DFT results

Q: What does r2SCAN with HSE06 band edges give for Al vacancy in Al3O3N (R-3m) (site 3a at 0 0 0) (remark: further charges may be stable)?
A: The zero-phonon transition energy for electron capture by the q = -2 defect is 3.49 eV, the E$_{rel}$ (e⁻ capture at q = -2) is 1.31 eV, the mean energy of the phonons coupled to electron capture by a center of charge -2 is 79 meV, the lower bound on the Huang–Rhys factor S for electron capture in charge state -2 is 16.7, the classical electron capture barrier for charge state -2 is 0.90 eV and the luminescence peak if a centre of charge -2 captures an electron radiatively is 2.18 eV.

Q: What does r2SCAN with HSE06 band edges give for Be on B's site in BaAl2O(BO3)2 (R32) (in the growth that favours it most) (remark: further charges may be stable)?
A: The formation energy at the VBM for charge state 0 is 2.03 eV and the formation energy at the VBM for charge state -1 is 4.22 eV.

Q: What does r2SCAN+U give for a (001)-oriented BaV$_3$O$_8$ surface (P2$_1$/m) (outermost layer O, subsurface Ba)?
A: The local magnetic moment of the topmost V atoms is 0.67 μB.

Q: What does r²SCAN give for a (010)-oriented La$_3$InO$_6$ surface (Cmc2$_1$) (outermost layer 2 O, subsurface O and In, from the bulk band edges)?
A: The E$_{vac}$ − E$_{VBM}$ is 6.24 eV.

Task: estimate the r²SCAN result for a (111)-oriented GdBe$_{13}$ surface (Fm-3c) (outermost layer half a plane of Be, subsurface half a plane of Be, half a plane of Be and 3 Be).
Answer: local magnetic moment of the topmost Gd atoms 7.14 μB

Task: estimate the r2SCAN+rVV10 with HSE06 band edges result for tin at the arsenic position in monoclinic arsenic(III) selenide (P2$_1$/c) (crystallographic site 4e, x/a = 0.37, y/b = 0.2, z/c = 0.76).
Answer: ε(1+/0) − E$_v$ 0.60 eV, E$_c$ − ε(1+/0) 1.40 eV, ε(0/1-) − E$_v$ 0.78 eV and E$_c$ − ε(0/1-) 1.22 eV

Task: estimate the r2SCAN+rVV10 with HSE06 band edges result for a vacant oxygen site in platinic oxide (P6$_3$mc) (2a site at (0, 0, 0.11)).
Answer: zero-phonon line (ZPL) for hole capture at q = -1 2.29 eV, d$_{FC}$ (hole capture, initial charge state -1) 0.25 eV, average phonon energy for hole capture in charge state -1 46 meV, lower-bound Huang-Rhys factor for capture of a hole by the defect with charge -1 5.4, classical nonradiative hole-trapping barrier (defect charge -1 before capture) 4.24 eV and luminescence band maximum for radiative capture of a hole by the defect with charge -1 2.05 eV

Task: estimate the r²SCAN result for a (001)-oriented La$_2$Zn$_2$SbAsO$_2$ surface (P4mm) (outermost layer half a plane of Sb, subsurface 2 Zn, from the bulk band edges).
Answer: E$_{vac}$ − E$_{VBM}$ 5.15 eV

Task: estimate the r2SCAN with HSE06 band edges result for interstitial N in Mg2InPN4 (Pmn21) (in equilibrium with the phases into which the crystal would decompose).
Answer: defect formation energy at mid-gap 3.26 eV

Q: What does r²SCAN give for a self-trapped hole (STH) in BaSi$_7$N$_{10}$ (Pc)?
A: The self-trapping energy is 0.48 eV, the level energy relative to the VBM (E − E$_{VBM}$) is 1.36 eV and the lattice deformation energy is 0.88 eV.

Q: What does r²SCAN give for a (100)-oriented CaTi$_5$O$_{11}$ surface (Pnma) (outermost layer 2 O, subsurface 2 Ti and 3 O)?
A: The outward displacement of the outermost O atoms relative to the slab centre is 0.06 Å.

Q: What does HSE06 give for a defect pair of aluminum at the germanium position and a vacant oxygen site in argutite (germanium oxide)?
A: The pair binding energy (positive if bound) for Fermi level at the valence band maximum is 0.64 eV, the pair binding energy (positive if bound) for Fermi level in the middle of the gap is 0.88 eV, the pair binding energy (positive if bound) for Fermi level at the conduction band minimum is 0.24 eV and the pair binding energy (positive if bound) for neutral defects is 2.75 eV.

Q: What does r²SCAN give for dreyerite (bismuth orthovanadate)?
A: The minimum vanadium–oxygen bond distance d$_{min}$ is 1.71 Å and the minimum bismuth–oxygen bond distance d$_{min}$ is 2.39 Å.

Q: What does r²SCAN give for a (110)-oriented Cu$_2$BeSnSe$_4$ surface (I-4) (outermost layer Se, subsurface CuSn, from the bulk band edges)?
A: The E$_{vac}$ − E$_{CBM}$ is 4.81 eV.

Task: estimate the HSE06 result for the (110) surface of HgZnTe2 (I-42d) (ending in Te over HgZn, from the bulk band edges).
Answer: E$_{vac}$ − E$_{CBM}$ 4.38 eV

Q: What does r2SCAN+rVV10 with HSE06 band edges give for LiMg$_2$InSe$_4$ (Pmn2$_1$)?
A: The p-type pinning level above the valence band edge is 1.09 eV and the n-type doping limit below the CBM is 0.62 eV.